We ran DFT-PBEsol on randomly distributed Ag_Rh substitutional defects in rhodium metal [#225] (5.8 defects per 100 lattice sites) and found that its typical nearest-neighbour Ag–Ag separation is 3.41 Å, its typical interatomic distance from silver to the closest rhodium atom is 2.70 Å and its typical nearest-neighbour Rh–Rh separation is 2.64 Å.